DFT results

Crystal & Space group & Case & Theory & Remark & Result \\
\hline
Ga$_{3}$SiCN$_{3}$ & P3m1 & temperature: 300, mass of: Si, mass: 69.7 & Boltzmann equation in r²SCAN, with Si's mass set to 69.7 & - & average lattice thermal conductivity at 300 K (BTE, r2SCAN) with the atomic mass of one element changed 185.40 W m-1 K-1; largest principal value of the r2SCAN BTE lattice thermal conductivity tensor at 300 K with the mass of one element artificially altered 202.06 W m-1 K-1; minimum over directions of the lattice thermal conductivity κ$_{l}$ at 300 K from r2SCAN Boltzmann transport with mass substitution on one element 152.09 W m-1 K-1; κ$_{lat}$ anisotropy ratio (max/min) at 300 K from the r2SCAN phonon BTE with mass substitution on a single element 1.33; direction-averaged κ$_{L}$ at 300 K without isotope scattering (r2SCAN phonon BTE, modified atomic mass for one element) 237.93 W m-1 K-1; mean relative phonon linewidth at 300 K (BTE, r2SCAN, one element's mass changed) 0.20 % \\
ordered Mg$_{0.5}$Cd$_{0.5}$Te & P$\bar{4}$m2 & temperature: 300, mass of: Cd, mass: 24.3 & Boltzmann equation in r²SCAN+rVV10, with Cd's mass set to 24.3 & - & average lattice thermal conductivity at 300 K (BTE, r2SCAN) with the atomic mass of one element changed 9.29 W m-1 K-1; largest principal value of the r2SCAN BTE lattice thermal conductivity tensor at 300 K with the mass of one element artificially altered 9.30 W m-1 K-1; minimum over directions of the lattice thermal conductivity κ$_{l}$ at 300 K from r2SCAN Boltzmann transport with mass substitution on one element 9.29 W m-1 K-1; κ$_{lat}$ anisotropy ratio (max/min) at 300 K from the r2SCAN phonon BTE with mass substitution on a single element 1.00; direction-averaged κ$_{L}$ at 300 K without isotope scattering (r2SCAN phonon BTE, modified atomic mass for one element) 9.52 W m-1 K-1; mean relative phonon linewidth at 300 K (BTE, r2SCAN, one element's mass changed) 1.53 % \\
SrAl$_{2}$O$_{4}$ & P2$_{1}$/c & temperature: 300, mass of: Sr, mass: 23.0 & Boltzmann equation in r²SCAN, with Sr's mass set to 23 & - & average lattice thermal conductivity at 300 K (BTE, r2SCAN) with the atomic mass of one element changed 3.27 W m-1 K-1; largest principal value of the r2SCAN BTE lattice thermal conductivity tensor at 300 K with the mass of one element artificially altered 3.45 W m-1 K-1; minimum over directions of the lattice thermal conductivity κ$_{l}$ at 300 K from r2SCAN Boltzmann transport with mass substitution on one element 2.99 W m-1 K-1; κ$_{lat}$ anisotropy ratio (max/min) at 300 K from the r2SCAN phonon BTE with mass substitution on a single element 1.16; direction-averaged κ$_{L}$ at 300 K without isotope scattering (r2SCAN phonon BTE, modified atomic mass for one element) 3.27 W m-1 K-1; mean relative phonon linewidth at 300 K (BTE, r2SCAN, one element's mass changed) 1.89 % \\
Ca$_{2}$CdAs$_{2}$ & Cmc2$_{1}$ & temperature: 300, mass of: Ca, mass: 87.6 & Boltzmann equation in r²SCAN+rVV10, with Ca's mass set to 87.6 & - & average lattice thermal conductivity at 300 K (BTE, r2SCAN) with the atomic mass of one element changed 1.77 W m-1 K-1; largest principal value of the r2SCAN BTE lattice thermal conductivity tensor at 300 K with the mass of one element artificially altered 2.27 W m-1 K-1; minimum over directions of the lattice thermal conductivity κ$_{l}$ at 300 K from r2SCAN Boltzmann transport with mass substitution on one element 1.41 W m-1 K-1; κ$_{lat}$ anisotropy ratio (max/min) at 300 K from the r2SCAN phonon BTE with mass substitution on a single element 1.62; direction-averaged κ$_{L}$ at 300 K without isotope scattering (r2SCAN phonon BTE, modified atomic mass for one element) 1.78 W m-1 K-1; mean relative phonon linewidth at 300 K (BTE, r2SCAN, one element's mass changed) 2.30 % \\
Mg$_{2}$ScSbO$_{6}$ & R3 & temperature: 300, mass of: Sb, mass: 45.0 & Boltzmann equation in r²SCAN, with Sb's mass set to 45 & - & average lattice thermal conductivity at 300 K (BTE, r2SCAN) with the atomic mass of one element changed 13.14 W m-1 K-1; largest principal value of the r2SCAN BTE lattice thermal conductivity tensor at 300 K with the mass of one element artificially altered 13.23 W m-1 K-1; minimum over directions of the lattice thermal conductivity κ$_{l}$ at 300 K from r2SCAN Boltzmann transport with mass substitution on one element 12.96 W m-1 K-1; κ$_{lat}$ anisotropy ratio (max/min) at 300 K from the r2SCAN phonon BTE with mass substitution on a single element 1.02; direction-averaged κ$_{L}$ at 300 K without isotope scattering (r2SCAN phonon BTE, modified atomic mass for one element) 13.26 W m-1 K-1; mean relative phonon linewidth at 300 K (BTE, r2SCAN, one element's mass changed) 1.05 % \\
Mg$_{2}$ZnTe$_{3}$ & Cc & temperature: 300, grain: 50, mass of: Mg, mass: 65.4 & Boltzmann equation in r²SCAN, with Mg's mass set to 65.4 & - & average lattice thermal conductivity at 300 K (BTE, r2SCAN) with the atomic mass of one element changed 10.07 W m-1 K-1; largest principal value of the r2SCAN BTE lattice thermal conductivity tensor at 300 K with the mass of one element artificially altered 10.72 W m-1 K-1; minimum over directions of the lattice thermal conductivity κ$_{l}$ at 300 K from r2SCAN Boltzmann transport with mass substitution on one element 9.62 W m-1 K-1; κ$_{lat}$ anisotropy ratio (max/min) at 300 K from the r2SCAN phonon BTE with mass substitution on a single element 1.11; direction-averaged κ$_{L}$ at 300 K without isotope scattering (r2SCAN phonon BTE, modified atomic mass for one element) 10.34 W m-1 K-1; mean relative phonon linewidth at 300 K (BTE, r2SCAN, one element's mass changed) 1.06 % \\
YBiO$_{3}$ & R3c & temperature: 300, mass of: Y, mass: 45.0 & Boltzmann equation in r²SCAN, with Y's mass set to 45 & - & average lattice thermal conductivity at 300 K (BTE, r2SCAN) with the atomic mass of one element changed 3.38 W m-1 K-1; largest principal value of the r2SCAN BTE lattice thermal conductivity tensor at 300 K with the mass of one element artificially altered 3.47 W m-1 K-1; minimum over directions of the lattice thermal conductivity κ$_{l}$ at 300 K from r2SCAN Boltzmann transport with mass substitution on one element 3.33 W m-1 K-1; κ$_{lat}$ anisotropy ratio (max/min) at 300 K from the r2SCAN phonon BTE with mass substitution on a single element 1.04; direction-averaged κ$_{L}$ at 300 K without isotope scattering (r2SCAN phonon BTE, modified atomic mass for one element) 3.38 W m-1 K-1; mean relative phonon linewidth at 300 K (BTE, r2SCAN, one element's mass changed) 3.95 % \\
LuCuO$_{2}$ & R$\bar{3}$m & temperature: 300, mass of: Lu, mass: 45.0 & Boltzmann equation in r²SCAN, with Lu's mass set to 45 & - & average lattice thermal conductivity at 300 K (BTE, r2SCAN) with the atomic mass of one element changed 21.72 W m-1 K-1; largest principal value of the r2SCAN BTE lattice thermal conductivity tensor at 300 K with the mass of one element artificially altered 25.71 W m-1 K-1; minimum over directions of the lattice thermal conductivity κ$_{l}$ at 300 K from r2SCAN Boltzmann transport with mass substitution on one element 19.72 W m-1 K-1; κ$_{lat}$ anisotropy ratio (max/min) at 300 K from the r2SCAN phonon BTE with mass substitution on a single element 1.30; direction-averaged κ$_{L}$ at 300 K without isotope scattering (r2SCAN phonon BTE, modified atomic mass for one element) 22.41 W m-1 K-1; mean relative phonon linewidth at 300 K (BTE, r2SCAN, one element's mass changed) 1.20 % \\
Ce$_{3}$Pt$_{3}$Sb$_{4}$ & I$\bar{4}$3d & temperature: 300, mass of: Pt, mass: 58.7 & Boltzmann equation in r²SCAN, with Pt's mass set to 58.7 & - & average lattice thermal conductivity at 300 K (BTE, r2SCAN) with the atomic mass of one element changed 3.46 W m-1 K-1; largest principal value of the r2SCAN BTE lattice thermal conductivity tensor at 300 K with the mass of one element artificially altered 3.46 W m-1 K-1; minimum over directions of the lattice thermal conductivity κ$_{l}$ at 300 K from r2SCAN Boltzmann transport with mass substitution on one element 3.46 W m-1 K-1; κ$_{lat}$ anisotropy ratio (max/min) at 300 K from the r2SCAN phonon BTE with mass substitution on a single element 1.00; direction-averaged κ$_{L}$ at 300 K without isotope scattering (r2SCAN phonon BTE, modified atomic mass for one element) 3.56 W m-1 K-1; mean relative phonon linewidth at 300 K (BTE, r2SCAN, one element's mass changed) 1.14 % \\
TiMoN2 & P63/mmc & temperature: 300, mass of: N, mass: 48.0 & Boltzmann equation in r²SCAN, with N's mass set to 48 & without scattering by electrons; metallic, and in good metals electrons carry most of the heat; the lattice part leaves out scattering by electrons, so may be too high & average lattice thermal conductivity at 300 K (BTE, r2SCAN) with the atomic mass of one element changed 50.46 W m-1 K-1; largest principal value of the r2SCAN BTE lattice thermal conductivity tensor at 300 K with the mass of one element artificially altered 61.34 W m-1 K-1; minimum over directions of the lattice thermal conductivity κ$_{l}$ at 300 K from r2SCAN Boltzmann transport with mass substitution on one element 28.69 W m-1 K-1; κ$_{lat}$ anisotropy ratio (max/min) at 300 K from the r2SCAN phonon BTE with mass substitution on a single element 2.14; direction-averaged κ$_{L}$ at 300 K without isotope scattering (r2SCAN phonon BTE, modified atomic mass for one element) 64.83 W m-1 K-1; κ$_{L}$ along a at 300 K (BTE, r2SCAN, one element's mass modified) 61.34 W m-1 K-1 \\
Cu2Al2Te3Se & C2 & temperature: 300, mass of: Te, mass: 95.2 & Boltzmann equation in r²SCAN, with Te's mass set to 95.2 & - & average lattice thermal conductivity at 300 K (BTE, r2SCAN) with the atomic mass of one element changed 7.02 W m-1 K-1; largest principal value of the r2SCAN BTE lattice thermal conductivity tensor at 300 K with the mass of one element artificially altered 7.49 W m-1 K-1; minimum over directions of the lattice thermal conductivity κ$_{l}$ at 300 K from r2SCAN Boltzmann transport with mass substitution on one element 6.44 W m-1 K-1; κ$_{lat}$ anisotropy ratio (max/min) at 300 K from the r2SCAN phonon BTE with mass substitution on a single element 1.16; direction-averaged κ$_{L}$ at 300 K without isotope scattering (r2SCAN phonon BTE, modified atomic mass for one element) 7.10 W m-1 K-1; mean relative phonon linewidth at 300 K (BTE, r2SCAN, one element's mass changed) 1.32 % \\
spinel MgRh2O4 & Fd-3m & temperature: 300, mass of: Rh, mass: 24.3 & Boltzmann equation in r²SCAN, with Rh's mass set to 24.3 & - & average lattice thermal conductivity at 300 K (BTE, r2SCAN) with the atomic mass of one element changed 54.61 W m-1 K-1; largest principal value of the r2SCAN BTE lattice thermal conductivity tensor at 300 K with the mass of one element artificially altered 54.61 W m-1 K-1; minimum over directions of the lattice thermal conductivity κ$_{l}$ at 300 K from r2SCAN Boltzmann transport with mass substitution on one element 54.61 W m-1 K-1; κ$_{lat}$ anisotropy ratio (max/min) at 300 K from the r2SCAN phonon BTE with mass substitution on a single element 1.00; direction-averaged κ$_{L}$ at 300 K without isotope scattering (r2SCAN phonon BTE, modified atomic mass for one element) 55.61 W m-1 K-1; mean relative phonon linewidth at 300 K (BTE, r2SCAN, one element's mass changed) 0.47 % \\
CaWO$_{4}$ & I4$_{1}$/a & temperature: 300, mass of: Ca, mass: 87.6 & Boltzmann equation in r²SCAN, with Ca's mass set to 87.6 & - & average lattice thermal conductivity at 300 K (BTE, r2SCAN) with the atomic mass of one element changed 2.80 W m-1 K-1; largest principal value of the r2SCAN BTE lattice thermal conductivity tensor at 300 K with the mass of one element artificially altered 2.85 W m-1 K-1; minimum over directions of the lattice thermal conductivity κ$_{l}$ at 300 K from r2SCAN Boltzmann transport with mass substitution on one element 2.72 W m-1 K-1; κ$_{lat}$ anisotropy ratio (max/min) at 300 K from the r2SCAN phonon BTE with mass substitution on a single element 1.05; direction-averaged κ$_{L}$ at 300 K without isotope scattering (r2SCAN phonon BTE, modified atomic mass for one element) 2.81 W m-1 K-1; mean relative phonon linewidth at 300 K (BTE, r2SCAN, one element's mass changed) 2.68 % \\
CrP2O7 & P21 & temperature: 300, mass of: Cr, mass: 200.0 & Boltzmann equation in r²SCAN, with Cr's mass set to 200 & without scattering by spins & average lattice thermal conductivity at 300 K (BTE, r2SCAN) with the atomic mass of one element changed 3.77 W m-1 K-1; largest principal value of the r2SCAN BTE lattice thermal conductivity tensor at 300 K with the mass of one element artificially altered 5.44 W m-1 K-1; minimum over directions of the lattice thermal conductivity κ$_{l}$ at 300 K from r2SCAN Boltzmann transport with mass substitution on one element 2.86 W m-1 K-1; κ$_{lat}$ anisotropy ratio (max/min) at 300 K from the r2SCAN phonon BTE with mass substitution on a single element 1.90; direction-averaged κ$_{L}$ at 300 K without isotope scattering (r2SCAN phonon BTE, modified atomic mass for one element) 3.78 W m-1 K-1; κ$_{L}$ along a at 300 K (BTE, r2SCAN, one element's mass modified) 5.13 W m-1 K-1 \\
Mg$_{2}$Pt$_{3}$O$_{8}$ & R$\bar{3}$m & temperature: 300, mass of: Pt, mass: 42.0 & Boltzmann equation in r²SCAN, with Pt's mass set to 42 & - & average lattice thermal conductivity at 300 K (BTE, r2SCAN) with the atomic mass of one element changed 20.24 W m-1 K-1; largest principal value of the r2SCAN BTE lattice thermal conductivity tensor at 300 K with the mass of one element artificially altered 24.38 W m-1 K-1; minimum over directions of the lattice thermal conductivity κ$_{l}$ at 300 K from r2SCAN Boltzmann transport with mass substitution on one element 11.98 W m-1 K-1; κ$_{lat}$ anisotropy ratio (max/min) at 300 K from the r2SCAN phonon BTE with mass substitution on a single element 2.03; direction-averaged κ$_{L}$ at 300 K without isotope scattering (r2SCAN phonon BTE, modified atomic mass for one element) 20.40 W m-1 K-1; mean relative phonon linewidth at 300 K (BTE, r2SCAN, one element's mass changed) 1.19 % \\
BaCu$_{2}$GeS$_{4}$ & P3$_{1}$21 & temperature: 300, mass of: S, mass: 79.0 & Boltzmann equation in r²SCAN+rVV10, with S's mass set to 79 & - & average lattice thermal conductivity at 300 K (BTE, r2SCAN) with the atomic mass of one element changed 1.80 W m-1 K-1; largest principal value of the r2SCAN BTE lattice thermal conductivity tensor at 300 K with the mass of one element artificially altered 1.81 W m-1 K-1; minimum over directions of the lattice thermal conductivity κ$_{l}$ at 300 K from r2SCAN Boltzmann transport with mass substitution on one element 1.77 W m-1 K-1; κ$_{lat}$ anisotropy ratio (max/min) at 300 K from the r2SCAN phonon BTE with mass substitution on a single element 1.02; direction-averaged κ$_{L}$ at 300 K without isotope scattering (r2SCAN phonon BTE, modified atomic mass for one element) 1.80 W m-1 K-1; mean relative phonon linewidth at 300 K (BTE, r2SCAN, one element's mass changed) 3.20 % \\
BaSi$_{6}$N$_{8}$ & Imm2 & temperature: 300, mass of: Ba, mass: 28.0 & Boltzmann equation in r²SCAN, with Ba's mass set to 28 & - & average lattice thermal conductivity at 300 K (BTE, r2SCAN) with the atomic mass of one element changed 40.64 W m-1 K-1; largest principal value of the r2SCAN BTE lattice thermal conductivity tensor at 300 K with the mass of one element artificially altered 50.55 W m-1 K-1; minimum over directions of the lattice thermal conductivity κ$_{l}$ at 300 K from r2SCAN Boltzmann transport with mass substitution on one element 34.68 W m-1 K-1; κ$_{lat}$ anisotropy ratio (max/min) at 300 K from the r2SCAN phonon BTE with mass substitution on a single element 1.46; direction-averaged κ$_{L}$ at 300 K without isotope scattering (r2SCAN phonon BTE, modified atomic mass for one element) 41.17 W m-1 K-1; mean relative phonon linewidth at 300 K (BTE, r2SCAN, one element's mass changed) 0.42 % \\
Mg$_{6}$Se$_{5}$S & C2/m & temperature: 300, mass of: S, mass: 79.0 & Boltzmann equation in r²SCAN+rVV10, with S's mass set to 79 & - & average lattice thermal conductivity at 300 K (BTE, r2SCAN) with the atomic mass of one element changed 6.69 W m-1 K-1; largest principal value of the r2SCAN BTE lattice thermal conductivity tensor at 300 K with the mass of one element artificially altered 7.80 W m-1 K-1; minimum over directions of the lattice thermal conductivity κ$_{l}$ at 300 K from r2SCAN Boltzmann transport with mass substitution on one element 5.55 W m-1 K-1; κ$_{lat}$ anisotropy ratio (max/min) at 300 K from the r2SCAN phonon BTE with mass substitution on a single element 1.40; direction-averaged κ$_{L}$ at 300 K without isotope scattering (r2SCAN phonon BTE, modified atomic mass for one element) 6.85 W m-1 K-1; mean relative phonon linewidth at 300 K (BTE, r2SCAN, one element's mass changed) 3.07 % \\
MgBeSe$_{2}$ & I$\bar{4}$2d & temperature: 300, mass of: Se, mass: 16.7 & Boltzmann equation in r²SCAN+rVV10, with Se's mass set to 16.7 & - & average lattice thermal conductivity at 300 K (BTE, r2SCAN) with the atomic mass of one element changed 20.31 W m-1 K-1; largest principal value of the r2SCAN BTE lattice thermal conductivity tensor at 300 K with the mass of one element artificially altered 21.23 W m-1 K-1; minimum over directions of the lattice thermal conductivity κ$_{l}$ at 300 K from r2SCAN Boltzmann transport with mass substitution on one element 18.46 W m-1 K-1; κ$_{lat}$ anisotropy ratio (max/min) at 300 K from the r2SCAN phonon BTE with mass substitution on a single element 1.15; direction-averaged κ$_{L}$ at 300 K without isotope scattering (r2SCAN phonon BTE, modified atomic mass for one element) 21.55 W m-1 K-1; mean relative phonon linewidth at 300 K (BTE, r2SCAN, one element's mass changed) 0.62 % \\
CuAu-ordered InAlAs2 & P-4m2 & temperature: 300, mass of: In, mass: 27.0 & Boltzmann equation in r²SCAN, with In's mass set to 27 & - & average lattice thermal conductivity at 300 K (BTE, r2SCAN) with the atomic mass of one element changed 47.50 W m-1 K-1; largest principal value of the r2SCAN BTE lattice thermal conductivity tensor at 300 K with the mass of one element artificially altered 49.26 W m-1 K-1; minimum over directions of the lattice thermal conductivity κ$_{l}$ at 300 K from r2SCAN Boltzmann transport with mass substitution on one element 43.98 W m-1 K-1; κ$_{lat}$ anisotropy ratio (max/min) at 300 K from the r2SCAN phonon BTE with mass substitution on a single element 1.12; direction-averaged κ$_{L}$ at 300 K without isotope scattering (r2SCAN phonon BTE, modified atomic mass for one element) 47.52 W m-1 K-1; mean relative phonon linewidth at 300 K (BTE, r2SCAN, one element's mass changed) 0.35 % \\
Sc3AlN2 & P63/mmc & temperature: 300, mass of: Sc, mass: 178.5 & Boltzmann equation in r²SCAN, with Sc's mass set to 178.5 & without scattering by electrons; metallic, and in good metals electrons carry most of the heat; the lattice part leaves out scattering by electrons, so may be too high & average lattice thermal conductivity at 300 K (BTE, r2SCAN) with the atomic mass of one element changed 7.12 W m-1 K-1; largest principal value of the r2SCAN BTE lattice thermal conductivity tensor at 300 K with the mass of one element artificially altered 8.59 W m-1 K-1; minimum over directions of the lattice thermal conductivity κ$_{l}$ at 300 K from r2SCAN Boltzmann transport with mass substitution on one element 4.17 W m-1 K-1; κ$_{lat}$ anisotropy ratio (max/min) at 300 K from the r2SCAN phonon BTE with mass substitution on a single element 2.06; direction-averaged κ$_{L}$ at 300 K without isotope scattering (r2SCAN phonon BTE, modified atomic mass for one element) 7.12 W m-1 K-1; κ$_{L}$ along a at 300 K (BTE, r2SCAN, one element's mass modified) 8.59 W m-1 K-1 \\
La$_{2}$SnTe & I4$_{1}$/amd & temperature: 300, mass of: Te, mass: 300.0 & Boltzmann equation in r²SCAN, with Te's mass set to 300 & without scattering by electrons; metallic, and in good metals electrons carry most of the heat; the lattice part leaves out scattering by electrons, so may be too high & average lattice thermal conductivity at 300 K (BTE, r2SCAN) with the atomic mass of one element changed 9.51 W m-1 K-1; largest principal value of the r2SCAN BTE lattice thermal conductivity tensor at 300 K with the mass of one element artificially altered 11.32 W m-1 K-1; minimum over directions of the lattice thermal conductivity κ$_{l}$ at 300 K from r2SCAN Boltzmann transport with mass substitution on one element 5.89 W m-1 K-1; κ$_{lat}$ anisotropy ratio (max/min) at 300 K from the r2SCAN phonon BTE with mass substitution on a single element 1.92; direction-averaged κ$_{L}$ at 300 K without isotope scattering (r2SCAN phonon BTE, modified atomic mass for one element) 9.97 W m-1 K-1; κ$_{L}$ along a at 300 K (BTE, r2SCAN, one element's mass modified) 11.32 W m-1 K-1 \\
MgCd2S3 & Cmc21 & temperature: 300, mass of: Cd, mass: 65.4 & Boltzmann equation in r²SCAN, with Cd's mass set to 65.4 & - & average lattice thermal conductivity at 300 K (BTE, r2SCAN) with the atomic mass of one element changed 8.32 W m-1 K-1; largest principal value of the r2SCAN BTE lattice thermal conductivity tensor at 300 K with the mass of one element artificially altered 8.99 W m-1 K-1; minimum over directions of the lattice thermal conductivity κ$_{l}$ at 300 K from r2SCAN Boltzmann transport with mass substitution on one element 7.67 W m-1 K-1; κ$_{lat}$ anisotropy ratio (max/min) at 300 K from the r2SCAN phonon BTE with mass substitution on a single element 1.17; direction-averaged κ$_{L}$ at 300 K without isotope scattering (r2SCAN phonon BTE, modified atomic mass for one element) 8.43 W m-1 K-1; mean relative phonon linewidth at 300 K (BTE, r2SCAN, one element's mass changed) 1.59 % \\
CaCd$_{2}$S$_{3}$ & Imm2 & temperature: 300, mass of: Ca, mass: 24.3 & Boltzmann equation in r²SCAN+rVV10, with Ca's mass set to 24.3 & - & average lattice thermal conductivity at 300 K (BTE, r2SCAN) with the atomic mass of one element changed 3.97 W m-1 K-1; largest principal value of the r2SCAN BTE lattice thermal conductivity tensor at 300 K with the mass of one element artificially altered 5.78 W m-1 K-1; minimum over directions of the lattice thermal conductivity κ$_{l}$ at 300 K from r2SCAN Boltzmann transport with mass substitution on one element 2.97 W m-1 K-1; κ$_{lat}$ anisotropy ratio (max/min) at 300 K from the r2SCAN phonon BTE with mass substitution on a single element 1.95; direction-averaged κ$_{L}$ at 300 K without isotope scattering (r2SCAN phonon BTE, modified atomic mass for one element) 4.03 W m-1 K-1; mean relative phonon linewidth at 300 K (BTE, r2SCAN, one element's mass changed) 1.74 % \\
YZnPO & P4/nmm & temperature: 300, mass of: Y, mass: 138.9 & Boltzmann equation in r²SCAN, with Y's mass set to 138.9 & - & average lattice thermal conductivity at 300 K (BTE, r2SCAN) with the atomic mass of one element changed 7.93 W m-1 K-1; largest principal value of the r2SCAN BTE lattice thermal conductivity tensor at 300 K with the mass of one element artificially altered 10.10 W m-1 K-1; minimum over directions of the lattice thermal conductivity κ$_{l}$ at 300 K from r2SCAN Boltzmann transport with mass substitution on one element 3.59 W m-1 K-1; κ$_{lat}$ anisotropy ratio (max/min) at 300 K from the r2SCAN phonon BTE with mass substitution on a single element 2.81; direction-averaged κ$_{L}$ at 300 K without isotope scattering (r2SCAN phonon BTE, modified atomic mass for one element) 8.03 W m-1 K-1; mean relative phonon linewidth at 300 K (BTE, r2SCAN, one element's mass changed) 1.86 % \\
Mg$_{2}$In$_{2}$Te$_{5}$ & P$\bar{3}$m1 & temperature: 300, mass of: In, mass: 69.7 & Boltzmann equation in r²SCAN+rVV10, with In's mass set to 69.7 & - & average lattice thermal conductivity at 300 K (BTE, r2SCAN) with the atomic mass of one element changed 1.61 W m-1 K-1; largest principal value of the r2SCAN BTE lattice thermal conductivity tensor at 300 K with the mass of one element artificially altered 2.11 W m-1 K-1; minimum over directions of the lattice thermal conductivity κ$_{l}$ at 300 K from r2SCAN Boltzmann transport with mass substitution on one element 0.62 W m-1 K-1; κ$_{lat}$ anisotropy ratio (max/min) at 300 K from the r2SCAN phonon BTE with mass substitution on a single element 3.40; direction-averaged κ$_{L}$ at 300 K without isotope scattering (r2SCAN phonon BTE, modified atomic mass for one element) 1.62 W m-1 K-1; mean relative phonon linewidth at 300 K (BTE, r2SCAN, one element's mass changed) 5.11 % \\
chalcopyrite CuAlS$_{2}$ & - & temperature: 300, grain: 20, mass of: Cu, mass: 24.3 & Boltzmann equation in r²SCAN, with Cu's mass set to 24.3 & - & average lattice thermal conductivity at 300 K (BTE, r2SCAN) with the atomic mass of one element changed 14.36 W m-1 K-1; largest principal value of the r2SCAN BTE lattice thermal conductivity tensor at 300 K with the mass of one element artificially altered 14.96 W m-1 K-1; minimum over directions of the lattice thermal conductivity κ$_{l}$ at 300 K from r2SCAN Boltzmann transport with mass substitution on one element 14.06 W m-1 K-1; κ$_{lat}$ anisotropy ratio (max/min) at 300 K from the r2SCAN phonon BTE with mass substitution on a single element 1.06; direction-averaged κ$_{L}$ at 300 K without isotope scattering (r2SCAN phonon BTE, modified atomic mass for one element) 14.42 W m-1 K-1; mean relative phonon linewidth at 300 K (BTE, r2SCAN, one element's mass changed) 1.75 % \\
orthorhombic CaHfO$_{3}$ & Pnma & temperature: 300, mass of: Hf, mass: 47.9 & Boltzmann equation in r²SCAN, with Hf's mass set to 47.9 & - & average lattice thermal conductivity at 300 K (BTE, r2SCAN) with the atomic mass of one element changed 6.18 W m-1 K-1; largest principal value of the r2SCAN BTE lattice thermal conductivity tensor at 300 K with the mass of one element artificially altered 6.60 W m-1 K-1; minimum over directions of the lattice thermal conductivity κ$_{l}$ at 300 K from r2SCAN Boltzmann transport with mass substitution on one element 5.54 W m-1 K-1; κ$_{lat}$ anisotropy ratio (max/min) at 300 K from the r2SCAN phonon BTE with mass substitution on a single element 1.19; direction-averaged κ$_{L}$ at 300 K without isotope scattering (r2SCAN phonon BTE, modified atomic mass for one element) 6.23 W m-1 K-1; mean relative phonon linewidth at 300 K (BTE, r2SCAN, one element's mass changed) 2.15 % \\
Mg$_{2}$ZnP$_{2}$ & P3m1 & temperature: 300, mass of: Zn, mass: 24.3 & Boltzmann equation in r²SCAN+rVV10, with Zn's mass set to 24.3 & - & average lattice thermal conductivity at 300 K (BTE, r2SCAN) with the atomic mass of one element changed 2.82 W m-1 K-1; largest principal value of the r2SCAN BTE lattice thermal conductivity tensor at 300 K with the mass of one element artificially altered 3.24 W m-1 K-1; minimum over directions of the lattice thermal conductivity κ$_{l}$ at 300 K from r2SCAN Boltzmann transport with mass substitution on one element 1.98 W m-1 K-1; κ$_{lat}$ anisotropy ratio (max/min) at 300 K from the r2SCAN phonon BTE with mass substitution on a single element 1.63; direction-averaged κ$_{L}$ at 300 K without isotope scattering (r2SCAN phonon BTE, modified atomic mass for one element) 2.84 W m-1 K-1; mean relative phonon linewidth at 300 K (BTE, r2SCAN, one element's mass changed) 3.81 % \\
PbGeO3 & R-3 & temperature: 300, mass of: Pb, mass: 118.7 & Boltzmann equation in r²SCAN+rVV10, with Pb's mass set to 118.7 & - & average lattice thermal conductivity at 300 K (BTE, r2SCAN) with the atomic mass of one element changed 14.24 W m-1 K-1; largest principal value of the r2SCAN BTE lattice thermal conductivity tensor at 300 K with the mass of one element artificially altered 20.27 W m-1 K-1; minimum over directions of the lattice thermal conductivity κ$_{l}$ at 300 K from r2SCAN Boltzmann transport with mass substitution on one element 2.17 W m-1 K-1; κ$_{lat}$ anisotropy ratio (max/min) at 300 K from the r2SCAN phonon BTE with mass substitution on a single element 9.34; direction-averaged κ$_{L}$ at 300 K without isotope scattering (r2SCAN phonon BTE, modified atomic mass for one element) 14.35 W m-1 K-1; mean relative phonon linewidth at 300 K (BTE, r2SCAN, one element's mass changed) 1.23 % \\
ordered Cd$_{0.2}$Zn$_{0.8}$Te & I$\bar{4}$m2 & temperature: 300, mass of: Cd, mass: 65.4 & Boltzmann equation in r²SCAN+rVV10, with Cd's mass set to 65.4 & - & average lattice thermal conductivity at 300 K (BTE, r2SCAN) with the atomic mass of one element changed 8.50 W m-1 K-1; largest principal value of the r2SCAN BTE lattice thermal conductivity tensor at 300 K with the mass of one element artificially altered 9.60 W m-1 K-1; minimum over directions of the lattice thermal conductivity κ$_{l}$ at 300 K from r2SCAN Boltzmann transport with mass substitution on one element 6.31 W m-1 K-1; κ$_{lat}$ anisotropy ratio (max/min) at 300 K from the r2SCAN phonon BTE with mass substitution on a single element 1.52; direction-averaged κ$_{L}$ at 300 K without isotope scattering (r2SCAN phonon BTE, modified atomic mass for one element) 8.71 W m-1 K-1; mean relative phonon linewidth at 300 K (BTE, r2SCAN, one element's mass changed) 1.19 % \\
ZnInAsTe & R3m & temperature: 300, mass of: In, mass: 65.4 & Boltzmann equation in r²SCAN+rVV10, with In's mass set to 65.4 & - & average lattice thermal conductivity at 300 K (BTE, r2SCAN) with the atomic mass of one element changed 11.42 W m-1 K-1; largest principal value of the r2SCAN BTE lattice thermal conductivity tensor at 300 K with the mass of one element artificially altered 11.98 W m-1 K-1; minimum over directions of the lattice thermal conductivity κ$_{l}$ at 300 K from r2SCAN Boltzmann transport with mass substitution on one element 10.29 W m-1 K-1; κ$_{lat}$ anisotropy ratio (max/min) at 300 K from the r2SCAN phonon BTE with mass substitution on a single element 1.16; direction-averaged κ$_{L}$ at 300 K without isotope scattering (r2SCAN phonon BTE, modified atomic mass for one element) 11.63 W m-1 K-1; mean relative phonon linewidth at 300 K (BTE, r2SCAN, one element's mass changed) 1.19 % \\